Simulation summary

- Ba₂IrNiZn₆ [R-3m], -1% uniaxial strain along [1-100]: DFT (r2SCAN) a-axis length 6.627 Å, cell length c 16.85 Å, mass density 7.090 g cm⁻³, ⟨dNN⟩ 2.565 Å, min. Ni–1NN distance 2.355 Å, maximum distance from Ni to its first-shell neighbors 2.357 Å
- ordered Mg₀.₅Zn₀.₅O [Cm], +0.8% biaxial strain in the (001) plane: DFT (PBEsol) volume per atom 11.9 Å3/atom
- Zr₃TiC₂Ge₂ [P3m1]: DFT (PBEsol) lowest optical phonon frequency at Γ (imaginary shown as negative) 82.98 1/cm
- Mo₄Cr₃WMn₄In₄ [P-43m]: SevenNet-l3i5 (machine-learned potential) lowest optical phonon frequency at Γ (imaginary shown as negative) -61.34 1/cm
- Li₃LaAs₂ [P-3m1]: GW (G0W0 from HSE06) calculated VBM–CBM gap 0.93 eV
- RbK3I4 [Cmmm]: DFT (PBEsol) effective mass of electrons 0.32 m0
- In₂GaAlSb₂As₂ [Cm], -1.6% uniaxial strain along [001]: PET-OMat-S+D3(BJ) (machine-learned potential) volume per atom 28.4 Å3/atom
- Mg₄Mo₂N [I4/mmm]: PET-OMat-S (machine-learned potential) volume per atom 17.8 Å3/atom
- CoPd2PtTe6 [R-3], at 1 GPa: HSE12s volume per atom 22.6 Å3/atom
- NaKIn₂O₂ [Cm]: DFT (r2SCAN) volume per atom 20.9 Å3/atom
- Pb₆SnO₈ [Fm-3m]: N12 isotropic shear modulus μ (Hill approximation) 41.87 GPa, modulus of elasticity (Hill average) 108.6 GPa, c11 158.4 GPa, c12 54.60 GPa, c44 36.25 GPa, νH 0.297
- CuBi2O6 [C2]: BEEF-vdW electronic density of states near the Fermi level (within about 0.2 eV) 0.541 states/eV per atom, maximum atom-resolved spin moment 0.000 Bohr magnetons
- C₂H₉N₄O₄P [Cc]: RS-DDH calculated min. direct gap 8.633 eV
- Sc₂MnTiO₆ [R3]: PET-OMat-S (machine-learned potential) (remark: without LO-TO splitting) maximum zone-center phonon frequency (no LO-TO splitting) 645 1/cm
- MnPt₄Cd₃ [Pmmm], on the lattice of MnPt4Zn3: DFT (r2SCAN) magnetic moment 0.57 μ_B/atom
- In3Al2B2N7 [I4mm]: PET-MAD-S 1.6 (machine-learned potential) volume per atom 10.4 Å3/atom
- La2PtCuAl4 [Amm2]: hybrid DFT (HSE06) formation energy from the elements -0.78 eV atom⁻¹
- Ir2PtNiSi4 [Amm2]: PET-OMat-S (machine-learned potential) formation energy from the elements -0.53 eV atom⁻¹
- Mg₂Al₂ZnS₆ [C2/m]: hybrid DFT (HSE06) calculated VBM–CBM gap 2.85 eV
- NiAuIn [Imma], +1.6% uniaxial strain along [010]: SevenNet-0 (machine-learned potential) volume per atom 18.5 Å3/atom
- Cs₂TaOBr₅ [I4mm], at 6 GPa: DFT-LDA calculated VBM–CBM gap 1.37 eV
- Cs₂CdSe₂ [Ibam], on the lattice of Cs2CdS2: hybrid DFT (HSE06) ⟨dNN⟩ 2.995 Å, mean distance between the selenium site and the 2 closest atoms 2.661 Å
- NbMoS₄ [P2/m]: rev-vdW-DF2 (remark: doubtful: the result may have an error that comes from the set-up or the analysis) reflectivity R(λ = 589 nm) 27.71 %, index of refraction at 589 nm 1.999, optical extinction coefficient at a wavelength of 589 nm 1.438
- MnFe₃Co₂Ni₂ [Amm2], at 20 GPa: optPBE-vdW magnetic moment 1.02 μ_B/atom
- LaPdCuZn [R3m]: vdW-DF3-opt2 electronic density of states near the Fermi level (within about 0.2 eV) 0.611 states/eV per atom, average Fermi velocity 4.950 10⁵ m/s
- tungsten dinitride (WN₂) [R-3m]: hybrid DFT (HSE06) electronic density of states near the Fermi level (within about 0.2 eV) 0.240 states/eV per atom, average Fermi velocity 5.645 10⁵ m/s, isotropic shear modulus μ (Hill approximation) 62.54 GPa, modulus of elasticity (Hill average) 177.3 GPa, c11 449.2 GPa, c12 309.2 GPa
- Hg₃Zn₃S₄Se₂ [P3m1], +1.5% uniaxial strain along [11-20]: DFT (r2SCAN) calculated VBM–CBM gap 0.16 eV
- Y₃ScO₆ [R3], +1.6% uniaxial strain along [0001], other dimensions held: r2SCAN+D3(BJ)-ATM energy relative to the unstrained structure 2.086 meV per atom, applied uniaxial stress (σ > 0 for tension) 3.051 GPa
- MnCoNi₁₄ [Amm2], -3.6% uniaxial strain along [010], other dimensions held: DFT (r2SCAN) calculated VBM–CBM gap 0.00 eV
- VRuFePt [Pmmm]: OFR2 (remark: doubtful) electronic density of states near the Fermi level (within about 0.2 eV) 0.853 states/eV per atom, average Fermi velocity 3.360 10⁵ m/s, spin polarisation near the Fermi level -13.80 %, maximum atom-resolved spin moment 2.597 Bohr magnetons
- CoAu₃In₄ [P-3m1]: DFT-LDA (remark: without LO-TO splitting) maximum zone-center phonon frequency (no LO-TO splitting) 243 1/cm
- CuHg₂GaSe₄ [Aem2]: PET-OMat-S (machine-learned potential) speed of sound (shear waves, polycrystal) 1.670 km/s, elastic-constant Debye temperature TD 187.5 K